1. Sn3SeTe2 (P-3m1), (11-20) surface, 4.4 Å film: MACE-MPA-0 (machine-learned potential) γ_surf 0.12 J/m²
2. Ca3Hf2TaN6 (C2/m, no. 12), (100) facet, d_slab = 6.9 Å: GGA-PBEsol γ_surf 1.21 J/m²
3. ordered SrMg0.8Zn0.2 (P4/mmm, no. 123), (101) facet, d_slab = 15.9 Å: HSE (remark: doubtful: it includes the strain energy of another functional's geometry) γ_surf 0.57 J/m²
4. MgIn2P2 (P63/mmc), (10-10) surface, 13.6 Å film: HSE (remark: doubtful: it includes the strain energy of another functional's geometry) γ_surf 1.21 J/m²
5. SrTa2O6 (P-31m), (10-11) surface, 10.4 Å film: r²SCAN γ_surf 0.77 J/m²
6. CsVCl6 (F-43m, no. 216), (110) facet, d_slab = 7.1 Å: HISS (remark: doubtful: it includes the strain energy of another functional's geometry) γ_surf 0.03 J/m²
7. Fe4Pt2Pd3 (C2/m), (100) surface, 8.0 Å film: GGA-PBEsol γ_surf 2.33 J/m²
8. V8Mo (I4/mmm, no. 139), (101) facet, d_slab = 11.3 Å: N12 (remark: doubtful: it includes the strain energy of another functional's geometry) γ_surf 2.88 J/m²
9. NiAuSnSb (P3m1, no. 156), (11-20) facet, d_slab = 10.3 Å: HSE (remark: doubtful: it includes the strain energy of another functional's geometry) γ_surf 0.82 J/m²
10. AuAg (P-6m2), (11-20) surface, 7.1 Å film: r2SCAN+rVV10 (remark: doubtful: it includes the strain energy of another functional's geometry) γ_surf 1.36 J/m²
11. Cs2Rb2HgBi2 (R-3m), (11-20) surface, 15.9 Å film: SevenNet-0 (machine-learned potential) γ_surf 0.13 J/m²
12. TiNb4Ge3 (I4/mcm, no. 140), (101) facet, d_slab = 11.2 Å: PET-OMAD-S (machine-learned potential) γ_surf 2.00 J/m²
13. TiNbSi4 (C2/m, no. 12), (001) facet, d_slab = 14.3 Å: GGA-PBEsol γ_surf 1.74 J/m²
14. V3WCr (C2/m, no. 12), (001) facet, d_slab = 5.8 Å: r2SCAN+rVV10 (remark: doubtful: it includes the strain energy of another functional's geometry) γ_surf 3.50 J/m²
15. Zr2Ni7 (C2/m), (001) surface, 6.0 Å film: GGA-PBEsol γ_surf 2.45 J/m²
16. Ga2BN2P (Imm2), (100) surface, 4.8 Å film: HSE γ_surf 1.34 J/m²
17. Hf3Ti2In3 (P63/mcm, no. 193), (10-10) facet, d_slab = 14.2 Å: HSE (remark: doubtful: it includes the strain energy of another functional's geometry) γ_surf 1.71 J/m²
18. Mg4ScRh5 (P4/mmm), (110) surface, 6.6 Å film: rMS-RPBEl (remark: doubtful: it includes the strain energy of another functional's geometry) γ_surf 1.70 J/m²
19. MnBiO4 (I41/amd, no. 141), (110) facet, d_slab = 10.2 Å: GGA-PBEsol γ_surf 0.45 J/m²
20. PtAg2Cu3 (R3m, no. 160), (11-20) facet, d_slab = 6.8 Å: HSE (remark: doubtful: it includes the strain energy of another functional's geometry) γ_surf 1.27 J/m²
21. sodium gallate (NaGaO2) (I-42d, no. 122), (110) facet, d_slab = 7.3 Å: LDA (remark: doubtful: it includes the strain energy of another functional's geometry) γ_surf 1.26 J/m²
22. Hf2ZrN (Cmmm, no. 65), (100) facet, d_slab = 9.6 Å: HSE (remark: doubtful: it includes the strain energy of another functional's geometry) γ_surf 1.87 J/m²
23. PbSnSSe (R-3m, no. 166), (10-10) facet, d_slab = 4.8 Å: rSCAN (remark: doubtful: it includes the strain energy of another functional's geometry) γ_surf 0.22 J/m²
24. MgZrSb (I4/mmm), (001) surface, 14.7 Å film: GGA-PBEsol γ_surf 0.61 J/m²
25. BaIn2Ir4Sn4 (I-42m, no. 121), (100) facet, d_slab = 10.6 Å: HSE (remark: doubtful: it includes the strain energy of another functional's geometry) γ_surf 1.75 J/m²
26. HfPdAu2 (Pmmn, no. 59), (001) facet, d_slab = 10.0 Å: PET-OMat-S (machine-learned potential) γ_surf 1.14 J/m²
27. KTlO (C2/m, no. 12), (010) facet, d_slab = 3.6 Å: MACE-MPA-0 (machine-learned potential) (remark: doubtful) γ_surf 0.28 J/m²
28. Cs2SnBr4I2 (I4/mmm, no. 139), (100) facet, d_slab = 15.9 Å: PET-OMat-S+D3(BJ) (machine-learned potential) γ_surf 0.16 J/m²
29. AgInZrTe3 (P21/m, no. 11), (010) facet, d_slab = 6.1 Å: r²SCAN γ_surf 0.41 J/m²
30. Ca3Ga2Ge4 (C2/m, no. 12), (010) facet, d_slab = 4.1 Å: HISS (remark: doubtful: it includes the strain energy of another functional's geometry) γ_surf 0.89 J/m²
31. Zr2Pt2AlBi (I-42d, no. 122), (110) facet, d_slab = 11.2 Å: r²SCAN γ_surf 1.73 J/m²
32. CsScS2 (R3m, no. 160), (11-20) facet, d_slab = 17.2 Å: r2SCAN+rVV10+SOC γ_surf 0.56 J/m²